Sn$_{3}$GeS$_{2}$Se$_{6}$ (No. 6) by rev-vdW-DF2 -> ΔH$_{f}$ -0.3 eV atom⁻¹
Bi$_{2}$In$_{2}$S$_{5}$O (No. 1), -1.5% biaxial strain in the (010) plane by HSE06 -> computed E$_{g}$^dir 2.462 eV
In$_{5}$Ga (No. 12) by PBEsol -> min. optical phonon freq. at Γ (imag. as negative) 24.29 cm-1
Sn$_{4}$PbGeSi$_{2}$ (No. 8) by LDA -> average volume per atom 28 Å3/atom
PbCdSSe (No. 156) by r²SCAN -> ΔH$_{f}$ -0.7 eV atom⁻¹
SnPtS$_{2}$Se$_{2}$ (No. 44) by DD-PBE0+SOC -> computed band gap E$_{g}$ 1.1 eV
CaMgRh$_{2}$C$_{2}$ (No. 69), on the lattice of CaMgRh2N2 by r²SCAN (remark: without LO-TO splitting) -> top zone-centre optical mode 980 cm-1
Rh2In2Sn (P-3m1) by BLYP -> average DOS within approximately ±0.2 eV of the Fermi level 0.675 states/eV per atom, G$_{VRH}$ 30.38 GPa, Young's modulus E in the Hill approximation 81.24 GPa, C$_{11}$ 115.9 GPa, C$_{12}$ 59.11 GPa, C$_{13}$ 66.66 GPa